DFT results

* La₃Ni₃Ir (Cmcm): DFT-r2SCAN resistivity times mean free path along worst axis 32.2 ×10⁻¹⁶ Ω m²
* Sb₃Te (Pmm2): r2SCAN+rVV10 density 6.74 g/cm³
* Zr₅Mo (P4/mmm): DFT-r2SCAN wavelength (dip in reflectance) 520 nm, reflectance (dip in reflectance) 48 %
* LiCuPuSe₃ (Cmcm): r2SCAN shifted to the HSE06 gap refractive index at 589 nm (along a) 2.39, refractive index at 589 nm (along b) 3.17, refractive index at 589 nm (along c) 1.24
* Ca₃Ga₂Sn₂SiO₁₂ (I4₁/acd): DFT-r2SCAN hole mass (in the ab plane) 4.9 m_e, hole mass (along c) 2.0 m_e
* C14H30N2O14 (P-1): r2SCAN+rVV10 shifted to the HSE06 gap refractive index at long wavelengths 1.57, electronic permittivity 2.48, refractive index at 589 nm 1.59, birefringence at long wavelengths 0.044, birefringence at 589 nm 0.047, Abbe number 69
* C₁₀H₁₀Br₄ (P2₁/c): r2SCAN+rVV10 electrons per atom (filled shells, C 2p) 3.1, electrons per atom (filled shells, H 1s) 0.7, band centre from the valence band top (filled shells, H 1s) -5.54 eV, electrons per atom (filled shells, Br 4p) 5.2, band centre from the valence band top (filled shells, Br 4p) -1.59 eV
* Ti6MnIn2 (P-62m): DFT-r2SCAN formation energy -0.15 eV/atom